Calculated properties

crystal & system & functional & remark & result \\
\hline
Pca2₁ Hf$_{0.5}$Zr$_{0.5}$O$_{2}$ with 3.12% Te on the cation sites & mechanically free, single Zr$_{16}$Hf$_{15}$TeO$_{64}$ SQS, monodomain, long axis as 1, polarization as 3, sign of P taken from the fluorite reference & DFT-PBEsol & not checked against measurements & d33 -1.9 pm/V; d31 -2.7 pm/V; d32 -2.2 pm/V; d15 -3.0 pm/V; d24 8.1 pm/V; piezoelectric strain coefficient d33,f of a laterally clamped film, along c -3.52 pm/V \\
wurtzite AlN with Hf on 6.25% of the cation sites and compensating vacancies on 2.08% of the cation sites & stress-free, one quasi-random Al44Hf3N48 cell, single domain & DFT-HSE06 & the same calculation in r2SCAN+rVV10 missed its lab check & d33 7.2 pm/V; d31 -2.7 pm/V; d15 -2.9 pm/V; piezoelectric strain coefficient d33,f of a laterally clamped film, along c 5.34 pm/V \\